DFT results

Q: What does hybrid DFT (HSE06) give for a defect pair of beryllium on the gallium site and a vacant arsenic site in zinc-blende GaAs (charge +1, spin 1/2, about Cs symmetry, nucleus: As with 4 Ga at 2.45 to 2.47 Å, 2.45 Å from the atom with the most spin) (remark: this charge is never the stable one; the isotropic part lacks core polarization; in a test radical the isotropic part was over 25% off the all-electron value)?
A: The ⁷⁵As isotropic hyperfine coupling constant a_iso is 44.7 MHz and the ⁷⁵As dipolar hyperfine coupling A_dip (A∥ = A_iso + 2A_dip) is 15.5 MHz.